Computed values

DFT-r2SCAN gives sulvanite-type copper niobium sulfide (for T = 300 K) a Λ_median of heat-carrying phonons of 52 nm, a median speed of heat-carrying phonons of 2.2 km s⁻¹ and a median heat-carrier lifetime of 19 ps.